formula & theory & d(P–F) at the transition state for the bond being cleaved [angstrom] & ν‡ (magnitude of the imaginary frequency, fixed slab) [cm^-1] & q$_{ads}$(TS), net Bader charge [e] & ZPE correction to E$_{a}$,fwd [eV] \\
\hline
the reaction PF2O* → PFO* + F* on Rh(100) & rev-vdW-DF2 & 2.19 & 189 & -0.65 & -0.04 \\